LuY4P5 (#87) ((001) biaxial strain, ε = +2%) was studied in DFT (r2SCAN), where its volume equals 23.3 Å³/atom. SbS2H (R3m) was studied in rVV10, where its near-Fermi-level density of states (DOS, window half-width ≈ 0.2 eV) equals 0.716 states/eV per atom and its avg. Fermi velocity vF equals 4.111 10⁵ m/s. Within optB86b-vdW, GaFeLa2C (#123) is found to have a near-Fermi-level density of states (DOS, window half-width ≈ 0.2 eV) of 0.690 states/eV per atom, a spin polarization near the Fermi level of -1.34 % and a max. atomic spin moment ms of 0.870 μB. Within r2SCAN+D3(BJ), TaBiSe4 (#12) (remark: doubtful: the result may have an error that comes from the set-up or the analysis) is found to have a mean distance between the Se site and its first-shell neighbors of 2.675 Å. Hf2Mn2Zn (Immm) was studied in DFT (PBEsol), where its formation energy per atom equals -0.10 eV atom⁻¹. InMg2SbO6 (#146) was studied in hybrid DFT (HSE06), where its volume equals 11.2 Å³/atom. AcLi3Sb2 (#164) was studied in hybrid DFT (HSE06), where its computed band-gap energy equals 0.62 eV. ZnAg2Ba2O2Se2 (#139) was studied in DFT (r2SCAN), where its mh* (harmonic average over directions) equals 0.441 m₀.